Within transition-state theory on rev-vdW-DF2//r²SCAN+rVV10, the reaction O-H* + Hf(NMe2)4 → O-Hf(NMe2)3* + HNMe2 (Hf(NMe2)4 = tetrakis(dimethylamido)hafnium) at a full inhibitor layer of methanesulfonic acid (bound by MeSO3H + OH* → CH3SO3* + H2O; 3.4 per nm²), less one molecule per cell, on amorphous SiO2 with 4.1×10¹⁴ OH/cm² (1.45 nm² periodic slab, gas held at 10 Pa) (remark: not checked against measurements; an unconfirmed saddle; one patch of a glass that a learned potential made; the slab has a lower form; with estimated vibrations) is found to have an Arrhenius activation energy Ea with the adsorbed state as initial state, T = 250 °C of 0.10 eV, a log10 of the rate constant from the adsorbed state in s⁻¹ at 250 °C of 12.1, a decadic logarithm of the reverse reaction rate constant, k in s⁻¹, at 250 °C of 11.1 and a log10 of the reactive sticking coefficient at 250 °C of -5.6. The reaction CH3O3S* + H2O → MeSO3H + OH* at a full inhibitor layer of methanesulfonic acid (bound by MeSO3H + NH2* → CH3SO3* + NH3; 3.4 per nm²) on a-Si3N4 with 4.3 NH2/nm² and 4.3 NH/nm² (1.16 nm² periodic slab, gas held at 10 Pa) was studied in transition-state theory on HSE06-D3(BJ)//r²SCAN+rVV10 (remark: r2SCAN+rVV10 missed its lab check on layers' densities and losses; its edge-sharing tetrahedra may be unusually reactive; one patch of a glass that a learned potential made; the slab has a lower form), where its Arrhenius activation energy Ea with the adsorbed state as initial state, T = 250 °C equals 1.73 eV, its log10 of the rate constant from the adsorbed state in s⁻¹ at 250 °C equals -5.0, its decadic logarithm of the reverse reaction rate constant, k in s⁻¹, at 250 °C equals -3.6, its Ea for desorption of the gaseous product (Arrhenius, 250 °C) equals 1.22 eV, its log10[k_des(product) (s⁻¹)] at 250 °C equals 6.4 and its log10 of the reactive sticking coefficient at 250 °C equals -16.2.